Q: What does r²SCAN give for Zr5Ga2Sn2 (space group Cmce)?
A: The formation energy is -0.61 eV per atom.

Task: estimate the r²SCAN result for BaAl4As2O12 (space group I4/m).
Answer: r2SCAN gap without SOC 4.72 eV

Q: What does r²SCAN give for Ru5AuAl6 (space group Immm)?
A: The volume-normalised absorption cross-section of a small spherical particle in water over 400–700 nm is 16 μm²/μm³ and the volume-normalised absorption cross-section of a small spherical particle in water over 700–1350 nm is 11 μm²/μm³.

Task: estimate the r²SCAN result for orthorhombic intermetallic BaCa$_{4}$Zn$_{2}$ (space group No. 65).
Answer: intraband plasma frequency 2.65 eV, v$_{F}$,rms 3.22 ×10⁵ m/s, ρ$_{0}$ × λ 24.6 ×10⁻¹⁶ Ω m², lowest free-carrier plasma energy 2.42 eV, largest intraband plasma frequency 2.87 eV and product of bulk resistivity and mean free path (ρ$_{0λ}$) along the optimal axis 20.3 ×10⁻¹⁶ Ω m²

Task: estimate the r2SCAN+U result for monoclinic AsCuO$_{6}$Rh (space group No. 9).
Answer: number of electrons in occupied 3d states per Cu atom 9.1, barycentre of the filled part of the Cu 3d band referenced to the valence band edge E$_{v}$ -3.95 eV, number of electrons in occupied 4d states per Rh atom 6.8, barycentre of the filled part of the Rh 4d band referenced to the valence band edge E$_{v}$ -3.78 eV, number of electrons in occupied 4s states per As atom 0.7 and barycentre of the filled part of the As 4s band referenced to the valence band edge E$_{v}$ -9.85 eV

Q: What does r2SCAN+rVV10 give for rhombohedral nickel platinum telluride (NiPtTe$_{2}$) (space group No. 160)?
A: The volume-normalised absorption cross-section of a small spherical particle in water over 400–700 nm is 22 μm²/μm³ and the volume-normalised absorption cross-section of a small spherical particle in water over 700–1350 nm is 4.6 μm²/μm³.

Task: estimate the r²SCAN result for RaPbF6 (space group R-3).
Answer: calculated direct band gap deformation potential ∂E$_{g}$,dir/∂ln V 0.96 eV and modulus of hydrostatic compression 38.4 GPa

Task: estimate the r2SCAN+rVV10 result for C14H13Cl2NO2S (space group P-1).
Answer: electron density-of-states effective mass 6.2 m₀, electron effective density of states (Nc) at 300 K 3.9e+20 cm^-3, energy separation to the next conduction band 0.00 eV, effective mass of holes 7.8 m₀, valence-band density-of-states effective mass 6.7 m₀ and VB effective density of states at 300 K 4.3e+20 cm^-3

Task: estimate the r²SCAN result for orthorhombic intermetallic ZrRh$_{6}$Ga$_{5}$ (space group No. 65).
Answer: Re(ε) at 633 nm 7.9 and imaginary part of the dielectric function at 633 nm 17

Q: What does r²SCAN give for rhombohedral intermetallic FeCuZn$_{2}$ (space group No. 166)?
A: The N_3d(E$_{F}$) of Fe in states/(eV·Fe atom) is 0.78, the N_3d(E$_{F}$) of Cu in states/(eV·Cu atom) is 0.071 and the N_3d(E$_{F}$) of Zn in states/(eV·Zn atom) is 0.009.

Q: What does r²SCAN give for cubic intermetallic ScHfRu$_{2}$ (space group No. 225)?
A: The wavelength of the reflectance dip is 430 nm and the reflectance at the dip is 43 %.

Task: estimate the r²SCAN result for orthorhombic calcium titanium oxide (Ca$_{3}$Ti$_{2}$O$_{7}$) (space group No. 63).
Answer: electron density-of-states effective mass 1.9 m₀, electron effective density of states (Nc) at 300 K 6.4e+19 cm^-3, energy separation to the next conduction band 0.01 eV, effective mass of holes 5.6 m₀, valence-band density-of-states effective mass 12 m₀ and VB effective density of states at 300 K 1.1e+21 cm^-3

Q: What does r²SCAN give for SrIrCu (space group Imma)?
A: The d$_{NN}$(Ir–Ir) is 2.68 angstrom, the closest Ir–Cu contact distance is 2.70 angstrom and the closest Sr–Ir contact distance is 3.13 angstrom.

Q: What does r²SCAN give for tetragonal calcium manganese iron carbide (CaMnFeC$_{2}$) (space group No. 119)?
A: The μ_Mn is 1.82 μB, the μ_Fe is 0.81 μB and the μ_C is -0.11 μB.

Task: estimate the r²SCAN result for monoclinic BiGe$_{2}$Sc$_{6}$Te$_{3}$ (space group No. 12).
Answer: spectral reflectance R(λ) at 450 nm 40 %, spectral reflectance R(λ) at 550 nm 39 %, spectral reflectance R(λ) at 633 nm 43 % and spectral reflectance R(λ) at 650 nm 44 %

Q: What does r2SCAN+rVV10 give for monoclinic Cl$_{7}$Ga$_{2}$OSb (space group No. 11)?
A: The 11 component of the elastic stiffness tensor in Voigt notation is 17.9 GPa, the 12 component of the elastic stiffness tensor in Voigt notation is 6.5 GPa, the 13 component of the elastic stiffness tensor in Voigt notation is 7.9 GPa, the 22 component of the elastic stiffness tensor in Voigt notation is 17.3 GPa, the 23 component of the elastic stiffness tensor in Voigt notation is 6.7 GPa and the 33 component of the elastic stiffness tensor in Voigt notation is 23.9 GPa.

Q: What does r²SCAN give for CoIrCuGe (space group F-43m)?
A: The mean combined spin moment of each Co atom and the polarization it induces is 1.2 μB.

Task: estimate the r²SCAN result for Mn3Pt (space group I4/mmm).
Answer: wavelength of the reflectance dip 390 nm and reflectance at the dip 46 %

Task: estimate the r²SCAN result for Sr2Cu3As4 (space group P-4m2).
Answer: electronic density of states at the Fermi level N(E$_{F}$) 0.18 per eV per atom

Q: What does r²SCAN give for rhombohedral indium gallium germanide (In$_{12}$Ga$_{6}$Ge) (space group No. 148)?
A: The average atomic basin volume of indium from Bader analysis is 26.6 Å^3, the average atomic basin volume of gallium from Bader analysis is 21.5 Å^3 and the average atomic basin volume of germanium from Bader analysis is 20.0 Å^3.

Task: estimate the HSE06 result for MgCrSi2O6 (space group Pbca).
Answer: calculated lowest direct bandgap 3.84 eV

Q: What does r2SCAN+rVV10 give for 2H-MoSeS (space group P63mc)?
A: The main component V$_{zz}$ of the EFG tensor at S is -5.27 ×10²¹ V/m², the EFG asymmetry (S) is 0.00, the modulus of the sulfur nuclear quadrupole coupling e²Qq/h is 8.84 MHz and the highest pure quadrupole resonance frequency of sulfur is 4.42 MHz.

Q: What does r²SCAN give for monoclinic intermetallic MgZn$_{2}$Ga$_{6}$ (space group No. 15)?
A: The main component V$_{zz}$ of the EFG tensor at Mg is 0.76 ×10²¹ V/m², the EFG asymmetry (Mg) is 0.67, the modulus of the magnesium nuclear quadrupole coupling e²Qq/h is 3.68 MHz, the highest pure quadrupole resonance frequency of magnesium is 1.03 MHz, the main component V$_{zz}$ of the EFG tensor at Zn is -4.69 ×10²¹ V/m² and the EFG asymmetry (Zn) is 0.62.

Q: What does r²SCAN give for ErVO4 (space group I41/amd)?
A: The average atomic basin volume of erbium from Bader analysis is 12.1 Å^3, the average atomic basin volume of vanadium from Bader analysis is 7.4 Å^3 and the average atomic basin volume of oxygen from Bader analysis is 14.5 Å^3.

Task: estimate the r²SCAN result for orthorhombic silver antimonide (Ag$_{5}$Sb$_{3}$) (space group No. 65).
Answer: L* (CIELAB colour) 85, color coordinate a* 1, b* (CIELAB color) 5 and CIELAB chroma C* 5

Task: estimate the r2SCAN+U result for monoclinic lanthanum magnesium chromium oxide (La$_{2}$MgCrO$_{6}$) (space group No. 12).
Answer: average Bader charge of La 2.15 e, average Bader charge of Mg 1.75 e, average Bader charge of Cr 2.08 e and average Bader charge of O -1.35 e

Q: What does r2SCAN+rVV10 give for orthorhombic lanthanum iron carbide (LaFeC) (space group No. 69)?
A: The number of electrons in occupied 5d states per La atom is 2.2, the La 5d-band center vs. E$_{F}$ (occupied states) is -2.27 eV, the number of electrons in occupied 4f states per La atom is 0.2, the La 4f-band center vs. E$_{F}$ (occupied states) is -1.92 eV, the number of electrons in occupied 3d states per Fe atom is 6.7 and the Fe 3d-band center vs. E$_{F}$ (occupied states) is -2.62 eV.

Task: estimate the r²SCAN result for monoclinic intermetallic Ag$_{6}$ZnAl$_{3}$ (space group No. 11).
Answer: N_4d(E$_{F}$) of Ag in states/(eV·Ag atom) 0.050, N_3d(E$_{F}$) of Zn in states/(eV·Zn atom) 0.006 and N_3p(E$_{F}$) of Al in states/(eV·Al atom) 0.34

Q: What does r²SCAN give for palladseite (Pd$_{17}$Se$_{15}$)?
A: The L* (CIELAB colour) is 74, the color coordinate a* is -2, the b* (CIELAB color) is 4 and the CIELAB chroma C* is 4.

Task: estimate the r²SCAN result for Ba6SrZr(BO3)6 (space group R-3).
Answer: m$_{e}$* (∥ ab) 19 m₀ and electron effective mass along [001] 18 m₀

Task: estimate the r²SCAN result for orthorhombic calcium manganese titanium nitride (CaMnTi$_{2}$N$_{4}$) (space group No. 63).
Answer: closest Mn–N contact distance 1.84 angstrom, closest Ti–N contact distance 1.93 angstrom and closest Ca–N contact distance 2.37 angstrom

Q: What does r2SCAN+rVV10 shifted to the HSE06 gap give for tetragonal cesium sodium plutonium chloride (Cs$_{2}$NaPuCl$_{6}$) (space group No. 87)?
A: The optical absorption edge at 1 μm⁻¹ (direct transitions only) is 4.03 eV, the calculated optical absorption onset relative to E$_{g}$ is 0.31 eV, the optical absorption edge at 10 μm⁻¹ (direct transitions only) is 6.27 eV, the α$_{dir}$(589 nm) is 0.00 per μm and the ideal solar cell efficiency η (thickness L = 0.5 μm, direct absorption) is 0.0 %.